Computed values

crystal & space group & theory & lattice thermal conductivity in its best direction at 300 K by the Boltzmann equation in r2SCAN [W/(m K)] & rise in the lattice thermal conductivity in r2SCAN at 300 K with one isotope of each element [%] \\
\hline
Zn$_4$CdSe$_4$S & Imm2 & r2SCAN & 11.05 & 3.2 \\